At the DFT-r2SCAN level, a neutral v_Y center in Pd5TeY in P4/mmm, no. 123 (28-atom supercell, elemental reference states) shows a ΔEf of 4.59 eV.
According to DFT-HSE06, the NbRu2Zr (110) surface in Fm-3m, no. 225 (9.0 Å thick layer) has a calculated band-gap energy of 0.00 eV.
According to DFT-r2SCAN, a neutral v_Ba center (8-fold site) in AlBa2Te4 in P21/m, no. 11 (28-atom supercell) (remark: doubtful: the cells may differ in a second way, such as a distortion that only some of them made, so their differences needn't come from the stated change) has an average DOS within approximately ±0.4 eV of the Fermi level of 0.527 states/eV per atom.
At the vdW-DF-C09 level, a sheet of CaOCl in C2/m (3 layers) (remark: doubtful) shows an electron effective mass of 0.87 m0.
According to DFT (LDA), the (001) surface of Sr2TcO4 in I4/mmm (19.2 Å film) (remark: doubtful: it includes the strain energy of another functional's geometry) has a specific surface energy of 0.95 J m⁻².
According to DFT-HSE06, a neutral v_Br center in Br6Cs2InNa in Fm-3m, no. 225 (30-atom supercell, elemental reference states) (remark: doubtful: it includes the strain energy of another functional's geometry) has a ΔEf of 2.64 eV.
According to DFT-PBEsol, the Cl2Co2O4Sr3 (101) surface in I4/mmm, no. 139 (7.6 Å thick layer) has a work function φ of 4.00 eV.
According to r2SCAN+rVV10, a Pd_Ni center (site 1 of 5) in Cr3Ni12Zn in P4/mmm, no. 123 (4.17% Pd-doped) has an average DOS within approximately ±0.4 eV of the Fermi level of 1.090 states/eV per atom, a spin polarization near the Fermi level of 24.72 %, a net spin magnetic moment per cell of 17.53 μB and a maximum local spin moment of 2.861 μB.
At the DFT-PBEsol level, a neutral W vacancy in TaWSi in Pnma (24-atom cell, from the pure elements) shows a ΔEf of 0.99 eV.
According to SevenNet-0 (machine-learned potential), a N_O center (site 6 of 6) in B5H3O11Sr2 in C2, no. 5 (on 1 of 22 sublattice sites) has a substitution energy of 4.90 eV.
At the DFT-HSE06 level, a neutral Hf vacancy in HfZrAs2S2 in C2 (30-atom cell) shows an average DOS within approximately ±0.4 eV of the Fermi level of 0.187 states/eV per atom.
At the WC level, Ca4GaP in P4/mmm, no. 123 shows an average DOS within approximately ±0.4 eV of the Fermi level of 0.491 states/eV per atom.